Computed values

Q: What does harmonic transition-state theory on rev-vdW-DF2 give for cyclo[CCCH2CH2CCCH2CH]_ad + O_ad → cyclo[CCCH2CH2CCCHCH]_ad + OH_ad on the (0001) surface of Ru (remark: this method missed its lab check on barriers)?
A: The base-10 logarithm of the per-site forward rate constant in s⁻¹ at 200 °C and unit coverages is -2.1, the base-10 logarithm of the per-site forward rate constant in s⁻¹ at 300 °C and unit coverages is 0.6, the base-10 logarithm of the per-site forward rate constant in s⁻¹ at 400 °C and unit coverages is 2.5 and the log10 of the reverse rate constant in s⁻¹ at 300 °C, per site at unit coverages is 3.7.

Q: What does r²SCAN+rVV10 give for a 6-layer stack of H-MoTe2 in AbA BcB AbA BcB AbA BcB stacking (stacking listed bottom to top, anions in uppercase) (remark: not checked against measurements)?
A: The average electrostatic potential at the atoms of layer 5 relative to those of layer 4 (layers numbered from the bottom) is 47.9 mV, the sheet density of electrons donated by layer 4 to layer 5 above is -1.60 ×10¹² cm⁻², the average electrostatic potential at the atoms of layer 6 relative to those of layer 5 (layers numbered from the bottom) is -55.1 mV and the sheet density of electrons donated by layer 5 to layer 6 above is 1.64 ×10¹² cm⁻².

Q: What does HSE06 ΔSCF on r²SCAN+rVV10 geometries give for a surface Si atom (bonded to 3 Si, and to O of the adsorbate; 0.4 Å below the adsorbate-free surface's top heavy atom) beside intact adsorbed EtCOOH on p(2×2) asymmetric-dimer reconstruction of clean Si(100) (surface coverage 0.85 nm⁻²)?
A: The Si 2p3/2 XPS binding energy referred to the vacuum level of the surface before adsorption and calibrated to a single measured peak is 104.71 eV and the ΔBE(Si 2p3/2) vs. the substrate peak is 0.41 eV.

Task: estimate the r²SCAN with semicore states result for an O atom (bonded to 2 In and 1 Ga at 1.97 to 2.08 Å) in low-density a-InGaZnO4 (ρ = 5.24 g/cm³) (defect-free, melt-quenched sample 6) (remark: such values missed their lab check; a learned potential made the glass).
Answer: C_Q(¹⁷O) 4.81 MHz

Task: estimate the a collision-limit estimate on r²SCAN-D4//PBE0-D3(BJ) result for the gas-phase reaction AsMe2(OtBu) → AsMe2 + OtBu (remark: not checked against measurements).
Answer: log10 of an upper bound on the high-pressure rate constant in s⁻¹ at 200 °C -11.9, log10 of an upper bound on the high-pressure rate constant in s⁻¹ at 300 °C -6.5 and log10 of an upper bound on the high-pressure rate constant in s⁻¹ at 400 °C -2.6

Q: What does optB88-vdW//rev-vdW-DF2 give for the reaction TiBr4(g) + 7/2 [AlH(CH3)2]2(g) → TiAl2(s) + 4 Al(CH3)2Br(g) + AlH2(CH3)(g) + 5 CH4(g) (remark: this method missed its lab check, putting depositions too far uphill)?
A: The E_elec(products) − E_elec(reactants) is -0.77 eV, the reaction free energy ΔG(T = 200 °C, pi = 1 bar for each gas) is -4.11 eV, the reaction free energy ΔG(T = 300 °C, pi = 1 bar for each gas) is -4.83 eV and the reaction free energy ΔG(T = 400 °C, pi = 1 bar for each gas) is -5.53 eV.

Q: What does LAK on r²SCAN geometries give for ZnO (P63mc) with La on 6.25% of the Zn sites (2.6×10²¹ cm⁻³) (periodic array of neutral dopants, at the undoped r2SCAN lattice, no spin-orbit coupling) (remark: not checked against measurements)?
A: The scattering potential of the dopant for conduction electrons (product of cell volume and r.m.s. matrix element, wave vector change 0.60 Å⁻¹, 1.05 eV from the band edge) is 55 eV Å³.

Task: estimate the scalar-relativistic r²SCAN result for an isolated pair of neutral Be and Au atoms (lowest electronic state found, positive if the Au end is positive).
Answer: permanent dipole moment (PDM) at R = 1.6 Å 0.68 D and permanent dipole moment (PDM) at R = 1.8 Å 0.46 D